Computed values

Mg on Na's site in antifluorite Na2S (Fm-3m) was studied in DFT-HSE06, where its charge-state transition level (1+/0) referenced to the VBM equals 3.42 eV and its charge-state transition level (1+/0) under the CBM equals 0.11 eV. Within DFT-HSE06, the $\mathrm{Al_{Hf}}$ defect in Hf$_{2}$N$_{2}$Se (P6$_{3}$/mmc) is found to have a charge-state transition level (0/1-) referenced to the VBM of 0.01 eV and a charge-state transition level (0/1-) under the CBM of 1.46 eV. Within r2SCAN+rVV10 with HSE06 band edges, the $\mathrm{La_{Hg}}$ defect in ordered Mg$_{0.25}$Hg$_{0.75}$S (P-43m) is found to have a charge-state transition level (1+/0) referenced to the VBM of 1.36 eV and a charge-state transition level (1+/0) under the CBM of 0.01 eV. Within r2SCAN with HSE06 band edges, the $\mathrm{Dy_{Ba}}$ defect in barium zirconium oxide (BaZrO$_{3}$) (I4/mcm) (remark: further charges may be stable; 4f levels left out) is found to have a charge-state transition level (1+/0) referenced to the VBM of 4.70 eV and a charge-state transition level (1+/0) under the CBM of 0.00 eV. Within DFT-HSE06, the $\mathrm{Te_{Ba}}$ defect in Ba$_{2}$P$_{2}$TeO$_{9}$ (P-1) (remark: further charges may be stable) is found to have a charge-state transition level (2+/0) referenced to the VBM of 2.63 eV, a charge-state transition level (2+/0) under the CBM of 2.53 eV, a charge-state transition level (0/1-) referenced to the VBM of 3.72 eV, a charge-state transition level (0/1-) under the CBM of 1.44 eV, a charge-state transition level (1-/2-) referenced to the VBM of 4.11 eV and a charge-state transition level (1-/2-) under the CBM of 1.05 eV. The $\mathrm{Nb_{Mo}}$ defect in ordered W$_{0.5}$Mo$_{0.5}$Se$_{2}$ (P-6m2) was studied in DFT-HSE06, where its charge-state transition level (0/1-) referenced to the VBM equals 0.09 eV and its charge-state transition level (0/1-) under the CBM equals 1.33 eV. Within DFT-HSE06, the $\mathrm{Sb_{Sn}}$ defect in Cu$_{2}$ZnSnSe$_{3}$S (P1) is found to have a charge-state transition level (1+/0) referenced to the VBM of 0.51 eV and a charge-state transition level (1+/0) under the CBM of 0.40 eV. Within DD-RSH-CAM, the $\mathrm{V_{Se}}$ defect in ordered Mg$_{0.5}$Zn$_{0.5}$Se$_{0.5}$S$_{0.5}$ (R3m) is found to have a charge-state transition level (2+/0) referenced to the VBM of 2.26 eV, a charge-state transition level (2+/0) under the CBM of 1.61 eV, a charge-state transition level (0/1-) referenced to the VBM of 3.41 eV, a charge-state transition level (0/1-) under the CBM of 0.45 eV, a charge-state transition level (1-/2-) referenced to the VBM of 3.55 eV and a charge-state transition level (1-/2-) under the CBM of 0.31 eV. The $\mathrm{H_{i}}$ defect in Rb$_{2}$GeS$_{3}$ (C2/m) was studied in r2SCAN+rVV10 with HSE06 band edges, where its charge-state transition level (1+/1-) referenced to the VBM equals 2.02 eV and its charge-state transition level (1+/1-) under the CBM equals 1.38 eV. Within r2SCAN with HSE06 band edges, the $\mathrm{Sn_{In}}$ defect in brownmillerite Ba$_{2}$In$_{2}$O$_{5}$ (site 4a: 0 0 0.5) (remark: further charges may be stable) is found to have a charge-state transition level (1+/0) referenced to the VBM of 2.17 eV and a charge-state transition level (1+/0) under the CBM of 0.02 eV. The $\mathrm{Cr_{C}}$ defect in Si$_{2}$(CN$_{2}$)N$_{2}$ (Aea2) was studied in DFT-HSE06, where its charge-state transition level (1-/2-) referenced to the VBM equals 3.99 eV, its charge-state transition level (1-/2-) under the CBM equals 1.80 eV, its charge-state transition level (2-/3-) referenced to the VBM equals 5.64 eV, its charge-state transition level (2-/3-) under the CBM equals 0.15 eV, its charge-state transition level (3-/4-) referenced to the VBM equals 5.70 eV and its charge-state transition level (3-/4-) under the CBM equals 0.09 eV. Within DD-RSH-CAM, the $\mathrm{N_{S}}$ defect in potassium protactinium tin sulfide (K$_{3}$PaSn$_{2}$S$_{6}$) (C2/m) (atomic position 4i: 0.26, 0, 0.71) is found to have a charge-state transition level (1+/0) referenced to the VBM of 0.02 eV, a charge-state transition level (1+/0) under the CBM of 2.63 eV, a charge-state transition level (0/1-) referenced to the VBM of 0.02 eV and a charge-state transition level (0/1-) under the CBM of 2.63 eV. The $\mathrm{Sb_{Na}}$ defect in Na$_{3}$SbO$_{3}$ (I-43m) was studied in DFT-HSE06, where its charge-state transition level (1-/2-) referenced to the VBM equals 3.74 eV and its charge-state transition level (1-/2-) under the CBM equals 0.35 eV. N incorporated on the O sublattice in HfSrSi3O9 (No. 188) (6k site at (0.42, 0.29, 0.25)) was studied in DFT-HSE06 (remark: further charges may be stable), where its charge-state transition level (0/1-) referenced to the VBM equals 2.66 eV and its charge-state transition level (0/1-) under the CBM equals 3.89 eV. F on O's site in CdZnO2 (Pna21) (site 4a at 0.06 0.61 0.36) was studied in DFT-HSE06, where its charge-state transition level (1+/0) referenced to the VBM equals 1.58 eV and its charge-state transition level (1+/0) under the CBM equals 0.02 eV. The $\mathrm{V_{Cu}}$ defect in YCuTeS (P2$_{1}$/c) was studied in DFT-HSE06, where its charge-state transition level (0/1-) referenced to the VBM equals 0.01 eV and its charge-state transition level (0/1-) under the CBM equals 1.12 eV. $\mathrm{Cl_{Se}}$-$\mathrm{Re_{W}}$ in 2H-WSe$_{2}$ (P6$_{3}$/mmc) was studied in DFT-HSE06 (remark: at or just beyond a band edge in HSE06), where its charge-state transition level (0/1-) referenced to the VBM equals 1.55 eV and its charge-state transition level (0/1-) under the CBM equals -0.10 eV. The $\mathrm{Zr_{Y}}$ defect in Y$_{2}$(CN$_{2}$)$_{3}$ (R-3c) was studied in DFT-HSE06, where its charge-state transition level (2-/3-) referenced to the VBM equals 5.18 eV and its charge-state transition level (2-/3-) under the CBM equals 0.04 eV. The $\mathrm{Sb_{Sn}}$ defect in ordered ZnSnAs$_{1.5}$P$_{0.5}$ (C2) was studied in DD-RSH-CAM, where its charge-state transition level (1+/0) referenced to the VBM equals 1.07 eV and its charge-state transition level (1+/0) under the CBM equals 0.00 eV. Ca vacancy in CaTe3O8 (C2/c) was studied in r2SCAN with HSE06 band edges (remark: further charges may be stable), where its charge-state transition level (2+/2-) referenced to the VBM equals 0.84 eV and its charge-state transition level (2+/2-) under the CBM equals 2.86 eV. Within DFT-HSE06, P on S's site in cinnabar (HgS) (P3221) (remark: further charges may be stable) is found to have a charge-state transition level (3+/1+) referenced to the VBM of 0.53 eV, a charge-state transition level (3+/1+) under the CBM of 1.77 eV, a charge-state transition level (1+/1-) referenced to the VBM of 0.96 eV and a charge-state transition level (1+/1-) under the CBM of 1.34 eV. Within DD-RSH-CAM, the $\mathrm{Mg_{Ga}}$ defect in gallium nitride (GaN) is found to have a charge-state transition level (0/1-) referenced to the VBM of 0.76 eV and a charge-state transition level (0/1-) under the CBM of 2.87 eV. In experiments on GaN (P63mc), the defect level above the valence band is 170 meV (for Mg, acceptor, ion-implanted) and the defect level below the conduction band is 0.355 eV (for Mg, trap from generic Mg-related defect, not the shallow acceptor). Within DFT-HSE06, N on S's site in Sr(SCN)2 (C2/c) is found to have a charge-state transition level (1+/0) referenced to the VBM of 0.93 eV, a charge-state transition level (1+/0) under the CBM of 4.08 eV, a charge-state transition level (0/1-) referenced to the VBM of 1.73 eV and a charge-state transition level (0/1-) under the CBM of 3.27 eV. Within r2SCAN with HSE06 band edges, the $\mathrm{Bi_{Y}}$ defect in yttrium bismuth oxide (YBiO$_{3}$) (R3c) (remark: further charges may be stable) is found to have a charge-state transition level (2+/0) referenced to the VBM of 1.36 eV and a charge-state transition level (2+/0) under the CBM of 2.95 eV.